{"compound": "CuRhCoGe", "space_group": "F-43m", "method": "r2SCAN", "formation energy [eV/atom]": -0.16}
{"compound": "Zn2Cu4Ca3", "space_group": "C2/m", "method": "r2SCAN", "formation energy [eV/atom]": -0.19}
{"compound": "LaCu4In8", "space_group": "I4/mmm", "method": "r2SCAN", "formation energy [eV/atom]": -0.14}
{"compound": "NiCuAg2F6", "space_group": "P21/c", "method": "r2SCAN+U", "formation energy [eV/atom]": -1.73}
{"compound": "C28H16N4O2S2", "space_group": "P-1", "method": "r2SCAN+rVV10", "formation energy [eV/atom]": 0.07}
{"compound": "W5Nb2Ta4", "space_group": "P-1", "method": "r2SCAN", "formation energy [eV/atom]": -0.05}
{"compound": "ThCaB8", "space_group": "Cmmm", "method": "r2SCAN", "formation energy [eV/atom]": -0.57}
{"compound": "C10H10Br6CuN2", "space_group": "P-1", "method": "r2SCAN+rVV10", "formation energy [eV/atom]": -0.12}
{"compound": "InIrZr", "space_group": "Pnma", "method": "r2SCAN", "formation energy [eV/atom]": -0.71}
{"compound": "ZrScSe3", "space_group": "C2/m", "method": "r2SCAN", "formation energy [eV/atom]": -1.73}
{"compound": "Al2SrCl8", "space_group": "I41/acd", "method": "r2SCAN+rVV10", "formation energy [eV/atom]": -2.15}
{"compound": "Bi4Rh6Sr", "space_group": "P-6m2", "method": "r2SCAN", "formation energy [eV/atom]": -0.23}